Calculated properties

| formula | space group | system | theory | remark | result | measured |
|---|---|---|---|---|---|---|
| ThSe2Cl2 | C2/m | O substituting for Cl, 1 in 12 | HSE06+D3(BJ) | - | calculated largest energy gap near the Fermi level 0.959 eV; calculated energy separation between the highest filled and lowest empty states 0.417 eV; cell spin magnetic moment 1 μB; largest single-site spin moment (m_max) 0.110 μB | - |
| HgZnS₂ | R3m | neutral sulfur vacancy (V_S) (next to 1 Hg and 3 Zn), 28-atom simulation cell | TM | - | calculated largest energy gap near the Fermi level 1.040 eV; calculated energy separation between the highest filled and lowest empty states 1.040 eV | - |
| LaTaO4 | Cmc21 | Pd substituting for Ta, 12.5% Pd | Hartree-Fock | doubtful: the cells may be in different spin or electronic states, so their differences needn't come from the stated change | calculated largest energy gap near the Fermi level 12.47 eV; calculated energy separation between the highest filled and lowest empty states 12.47 eV | - |
| Zn₈SSe₇ | P1 | neutral selenium vacancy (V_Se) (site 1 of 5), 32-atom simulation cell | HSE | - | calculated largest energy gap near the Fermi level 2.668 eV; calculated energy separation between the highest filled and lowest empty states 2.668 eV | - |
| hexagonal zinc metatitanate | - | selenium at the titanium position (Se_Ti), 1/8 substitution | HSE | - | calculated largest energy gap near the Fermi level 3.884 eV; calculated energy separation between the highest filled and lowest empty states 3.884 eV | undoped ZnTiO3 (R-3): band gap 3.1 eV |
| cubic lanthanum(III) oxide | Ia-3 | cadmium at the lanthanum position (Cd_La) (site 1 of 2), 1/16 substitution | HISS | - | calculated largest energy gap near the Fermi level 4.543 eV; calculated energy separation between the highest filled and lowest empty states 0.000 eV; cell spin magnetic moment 1 μB; largest single-site spin moment (m_max) 0.165 μB | La2O3 (C-form, Ia-3): optical gap 5.6 eV (film, onset of strong absorption, UV absorption edge) |
| Sb₂Se₂Te | R3m | sulfur at the selenium position (S_Se) (6-fold site), 1/14 substitution | optB88-vdW | - | calculated largest energy gap near the Fermi level 0.362 eV; calculated energy separation between the highest filled and lowest empty states 0.362 eV | - |
| ilmenite-type ZnGeO3 | R-3 | Bi substituting for Zn, 1 in 8 | TASK | - | calculated largest energy gap near the Fermi level 3.351 eV; calculated energy separation between the highest filled and lowest empty states 0.000 eV | - |